Calculated properties

An O atom (bonded to 1 In and 2 Ga; 2.84 Å from the defect) at interstitial H (charge -1; as H on metal; nearest metals Ga at 1.6 Å, Ga at 2.5 Å, In at 2.7 Å, Ga at 3.2 Å and Ga at 3.8 Å) in low-density amorphous InGaZnO<sub>4</sub> (5.24 g/cm³) was studied in HSE06 on r²SCAN geometries (remark: such values missed their lab check; a learned potential made the glass; usually not the lowest form at this charge), where its ¹⁷O quadrupole coupling constant (C_Q) equals 5.40 MHz.